DFT results

We ran HSE06 on monoclinic Hf3ZrO8 [No. 12] and found that its cell volume per atom is 12.6 Å³/atom.